DFT results

We ran DFT-PBEsol on V4Mo3Mn (P4/mmm) and found that its electronic DOS in a window of about ±0.2 eV centered on the Fermi energy is 0.596 states/eV per atom.
When ReSnS4 (C2/m) (at 6 gigapascals) is calculated with optB86b-vdW, the electronic DOS in a window of about ±0.2 eV centered on the Fermi energy is 0.573 states/eV per atom and the highest spin moment of any atom is 0.000 μ_B.
When Si2C3 (Imm2) is calculated with optB88-vdW, the electronic DOS in a window of about ±0.2 eV centered on the Fermi energy is 0.131 states/eV per atom.
We ran DFT (LDA) on NiAg8 (I4/mmm) and found that its electronic DOS in a window of about ±0.2 eV centered on the Fermi energy is 0.332 states/eV per atom.
When V3Hf4Ga (Pmmm) is calculated with rVV10 (remark: doubtful), the electronic DOS in a window of about ±0.2 eV centered on the Fermi energy is 1.298 states/eV per atom, the spin polarisation near the Fermi level is -18.79 %, the modulus of rigidity (Hill average) is 43.00 GPa, the Young's modulus (Voigt–Reuss–Hill average) is 114.5 GPa, the highest spin moment of any atom is 1.597 μ_B and the MAE per atom (> 0 for easy axis) is -0.057 meV/atom.
When Pd3Pt2Fe3 (P-4m2) ((001) biaxial strain, ε = +1.5%) is calculated with DFT-PBEsol, the electronic DOS in a window of about ±0.2 eV centered on the Fermi energy is 0.938 states/eV per atom, the spin polarisation near the Fermi level is -45.61 %, the highest spin moment of any atom is 3.017 μ_B, the energy difference ΔE with respect to the unstrained lattice is 4.576 meV/atom and the average in-plane stress (σ_xx + σ_yy)/2 (tensile > 0) is 3.374 GPa.
We ran DFT-r2SCAN on Co4Cu3 (I4/mmm) (-2% uniaxial strain along [100]) and found that its electronic DOS in a window of about ±0.2 eV centered on the Fermi energy is 0.629 states/eV per atom, its spin polarisation near the Fermi level is -59.32 % and its highest spin moment of any atom is 1.791 μ_B.
We ran DFT (LDA) on Ca4CuO5 (I4/m) and found that its electronic DOS in a window of about ±0.2 eV centered on the Fermi energy is 0.708 states/eV per atom and its highest spin moment of any atom is 0.000 μ_B.
When AuAgEu2As2 (P-6m2) (ε_[1-100] = +1%, uniaxial) is calculated with DFT-PBEsol, the electronic DOS in a window of about ±0.2 eV centered on the Fermi energy is 1.383 states/eV per atom, the spin polarisation near the Fermi level is 97.02 %, the highest spin moment of any atom is 6.575 μ_B, the energy difference ΔE with respect to the unstrained lattice is 0.698 meV/atom and the uniaxial stress σ (positive in tension) is 1.075 GPa.
When InWCa2O6 (Fm-3m) is calculated with DFT (LDA) (remark: doubtful: the average over energy may be far from the value at the Fermi level itself, and can even change the other way), the electronic DOS in a window of about ±0.2 eV centered on the Fermi energy is 0.707 states/eV per atom.
We ran OFR2 on Ga2Ni2Sr (I4/mmm) and found that its electronic DOS in a window of about ±0.2 eV centered on the Fermi energy is 0.729 states/eV per atom.
We ran DFT-HSE06 on AuCaSb (P63mc) and found that its electronic DOS in a window of about ±0.2 eV centered on the Fermi energy is 0.019 states/eV per atom.
When Ir6NbTa (P-6m2) is calculated with DFT (LDA), the electronic DOS in a window of about ±0.2 eV centered on the Fermi energy is 0.358 states/eV per atom.
We ran WC on CrLa2MgO6 (R-3) ((0001) biaxial strain, ε = -0.8%) and found that its electronic DOS in a window of about ±0.2 eV centered on the Fermi energy is 0.524 states/eV per atom, its spin polarisation near the Fermi level is 100 % and its highest spin moment of any atom is 1.725 μ_B.
We ran DFT-r2SCAN on Ti4PdCu (I422) and found that its electronic DOS in a window of about ±0.2 eV centered on the Fermi energy is 1.274 states/eV per atom and its total-energy difference E − E_P4/mmm is 125.7 meV/atom.
We ran TASK on TaHf2Se6 (C2/m) and found that its electronic DOS in a window of about ±0.2 eV centered on the Fermi energy is 0.280 states/eV per atom.
We ran DFT-PBEsol on Pd6FeMg (P4/mmm) ((001) biaxial strain, ε = -1%) and found that its electronic DOS in a window of about ±0.2 eV centered on the Fermi energy is 0.892 states/eV per atom, its spin polarisation near the Fermi level is -6.60 %, its highest spin moment of any atom is 3.168 μ_B, its MAE per atom (> 0 for easy axis) is 0.013 meV/atom, its magnetocrystalline anisotropy constant K (K > 0 for an easy axis) is 0.140 MJ/m³ and its orbital magnetic moment of the most magnetic element is 0.059 μ_B.
When TaMoCo5Pt (P4/mmm) is calculated with DFT-r2SCAN, the electronic DOS in a window of about ±0.2 eV centered on the Fermi energy is 0.393 states/eV per atom, the spin polarisation near the Fermi level is -33.56 % and the highest spin moment of any atom is 0.630 μ_B.
When cubic Ti3Sb ((001) biaxial strain, ε = -0.8%) is calculated with DFT (LDA), the electronic DOS in a window of about ±0.2 eV centered on the Fermi energy is 1.726 states/eV per atom.
When Bi2Ni3Te2 (C2/m) is calculated with DFT-r2SCAN (remark: doubtful: the average over energy may be far from the value at the Fermi level itself, and can even change the other way), the electronic DOS in a window of about ±0.2 eV centered on the Fermi energy is 0.575 states/eV per atom.
When Ni5Pt2Fe3 (P3m1) is calculated with MVS, the electronic DOS in a window of about ±0.2 eV centered on the Fermi energy is 1.176 states/eV per atom, the spin polarisation near the Fermi level is -75.81 % and the highest spin moment of any atom is 2.922 μ_B.
When VNaCs2I6 (P-3m1) (+4.5% shear deformation between [1-100] and [0001]) is calculated with DFT-r2SCAN (remark: doubtful: the run may have ended in a false, metastable or unconverged electronic or spin state), the electronic DOS in a window of about ±0.2 eV centered on the Fermi energy is 0.546 states/eV per atom and the spin polarisation near the Fermi level is 99.96 %.
When Fe5RuPd4 (Cmmm) is calculated with DFT-r2SCAN, the electronic DOS in a window of about ±0.2 eV centered on the Fermi energy is 0.784 states/eV per atom, the spin polarisation near the Fermi level is -31.86 % and the highest spin moment of any atom is 3.167 μ_B.
We ran DFT-HSE06 on ZnMn6Ge (P-6m2) and found that its electronic DOS in a window of about ±0.2 eV centered on the Fermi energy is 0.432 states/eV per atom, its spin polarisation near the Fermi level is -33.29 % and its highest spin moment of any atom is 4.380 μ_B.
We ran DFT-PBEsol on GaCu2AgTe4 (I-42m) and found that its electronic DOS in a window of about ±0.2 eV centered on the Fermi energy is 0.585 states/eV per atom.
When TiCr5Ga2 (P-4m2) (+3% uniaxial strain along [100], other dimensions held) is calculated with DFT-r2SCAN, the electronic DOS in a window of about ±0.2 eV centered on the Fermi energy is 0.705 states/eV per atom, the energy difference ΔE with respect to the unstrained lattice is 11.11 meV/atom and the uniaxial stress σ (positive in tension) is 9.751 GPa.
When Cu6PtNi (P4/mmm) is calculated with DFT-PBEsol, the electronic DOS in a window of about ±0.2 eV centered on the Fermi energy is 0.508 states/eV per atom.
When MoTiSnSe6 (P3m1) (fixed SnZrMoSe6 cell) is calculated with rVV10 (remark: doubtful), the electronic DOS in a window of about ±0.2 eV centered on the Fermi energy is 0.384 states/eV per atom, the spin polarisation near the Fermi level is -5.07 % and the highest spin moment of any atom is 0.110 μ_B.
When Ga2Hf5C3 (R-3m) ((10-10) biaxial strain, ε = -1.6%) is calculated with DFT-PBEsol, the electronic DOS in a window of about ±0.2 eV centered on the Fermi energy is 0.263 states/eV per atom, the energy difference ΔE with respect to the unstrained lattice is 9.174 meV/atom and the average in-plane stress (σ_xx + σ_yy)/2 (tensile > 0) is -6.069 GPa.
We ran DFT-r2SCAN on GaInCd2Ag2 (Pm) and found that its electronic DOS in a window of about ±0.2 eV centered on the Fermi energy is 0.293 states/eV per atom.
When CrTa2 (I4/mmm) (ε_[110] = +1%, uniaxial) is calculated with DFT-HSE06, the electronic DOS in a window of about ±0.2 eV centered on the Fermi energy is 0.828 states/eV per atom, the ⟨v_F⟩ is 4.264 10⁵ m/s, the energy difference ΔE with respect to the unstrained lattice is 0.551 meV/atom and the uniaxial stress σ (positive in tension) is 0.788 GPa.
We ran r2SCAN+SOC on Ni2AuSn (Ama2) (at 4 GPa) and found that its electronic DOS in a window of about ±0.2 eV centered on the Fermi energy is 0.612 states/eV per atom.